First-principles data

transition-state theory on ωB97M-V//r2SCAN+rVV10 run on methylated amorphous SiO2 (a model of SiOCH), with 2.8 Si-CH3 and 1.4 OH per nm², reaction O-H* + HfI4 → O-HfI3* + HI, 1.45 nm² cell, gas at 10 Pa (remark: r2SCAN+rVV10 missed its lab check on sticking probabilities; one patch of a glass that a learned potential made; the slab may have a lower form) finished: activation energy of the reaction from the adsorbed state, from the local Arrhenius slope at 250 °C = 0.62 eV, base-10 logarithm of the unimolecular rate constant from the adsorbed state in s⁻¹ at 250 °C = 6.6, log10 of the rate constant of the reverse reaction in s⁻¹ at 250 °C = 6.1, log10 of the reactive sticking coefficient at 250 °C = -1.2
harmonic transition-state theory on rev-vdW-DF2 run on the reaction CHOH* → HCO* + H* on Al/Sc-terminated Al3Sc(111) (remark: this method missed its lab check on barriers) finished: lg(k_fwd/s⁻¹) at 200 °C = 7.6, lg(k_fwd/s⁻¹) at 300 °C = 8.6, lg(k_fwd/s⁻¹) at 400 °C = 9.2, common logarithm of the rate constant of the back reaction in s⁻¹ per site, at 300 °C and unit coverages = 2.1
r2SCAN ΔSCF on HSE06 geometries run on a-La2O3/a-SiO2 stack, mean line of the regular O atoms inside the amorphous SiO2 in a stack (remark: one small model of the interface; includes this model's interface dipole) finished: O 1s core-electron binding energy shift (ΔCEBE), with the a-La2O3 interior average set to zero = 4.10 eV
PBE0-D3(BJ)//ωB97X-D3(BJ) run on dissociative electron attachment to gas-phase IrOCl2 yielding IrOCl⁻ + Cl (remark: not checked against measurements; a ground state's spin is unsure) finished: thermodynamic threshold energy at 0 K = 0.52 eV